SevenNet-0 (machine-learned potential) predicts that Rb4KF5 in I4/m has a lowest zone-center optical phonon frequency (negative if imaginary) of 70.50 1/cm.